Calculated properties

r2SCAN on r2SCAN+rVV10 geometries gives a Se atom (bonded to 2 H, and to Ru of the surface) of intact adsorbed H2Se on clean Ru(0001) surface (coverage 0.99 per nm²) (remark: at best metastable, as a reacted form is lower) a ground-state q_Bader(Se) of 0.25 e, a Se Bader charge (core-hole state, incl. hole charge) of 0.13 e and a core-hole-induced increase in the adsorbate's Bader electron count (overestimates CT) of 0.74.
DFT (r2SCAN) gives substitutional Se on the Rh site at the maximum of the generalized stacking fault energy (GSFE) curve for 1/6[112̄] slip on the (111) plane in cubic Rh (space group No. 225) a Q_Bader(Se), site nearest the fault plane of -0.12 e, a d_NN(Se), site closest to fault plane of 2.619 Å, a net atomic charge of Se from Bader analysis, far from the fault of -0.12 e, a shortest bond length of Se in the bulk-like region away from the fault of 2.677 Å and a ΔV_rel at a site remote from the fault plane of 2.6 Å3.
DFT (r2SCAN) predicts that tungsten-site molybdenum paired with a selenium monovacancy in 2H-WSe₂ (2H polytype, at the measured lattice, charge 0) has an average net Bader charge of 2 selenium atoms at a distance of 4.1 Å from the defect centre of -0.56 e, an average net Bader charge of 2 selenium atoms at a distance of 4.2 Å from the defect centre of -0.52 e, an average net Bader charge of 2 tungsten atoms at a distance of 4.2 Å from the defect centre of 1.08 e and an average net Bader charge of 2 selenium atoms at a distance of 4.8 Å from the defect centre of -0.52 e.